At the r2SCAN+rVV10 level, the reaction AsH3(g) → AsH2* + H* (dissociative adsorption; AsH2 goes to the Ga atom and H to the Sb atom) at two bonded surface atoms (bare Ga and bare Sb) on clean (110) face of GaAs (A = 1.35 nm² per surface cell) shows a Bader charge on the reacting Sb atom in the transition state of -0.17 e, a Bader charge on the reacting Ga atom in the transition state of 0.69 e, a Bader charge on the reacting As atom in the transition state of 0.39 e and a Bader charge on the reacting H atom in the transition state of -0.23 e. According to r2SCAN+rVV10, the reaction Ga(C2H5)3(g) → Ga(C2H5)2* + C2H5* (dissociative adsorption; Ga(C2H5)2 goes to the Sb atom and C2H5 to the Al atom) at two bonded surface atoms (bare Al and bare Sb) on clean AlSb(110) (1.61 nm² cell) has a Bader charge on the reacting Sb atom in the transition state of -1.62 e, a Bader charge on the reacting Al atom in the transition state of 1.96 e, a Bader charge on the reacting Ga atom in the transition state of 1.10 e and a Bader charge on the reacting C atom in the transition state of -0.74 e.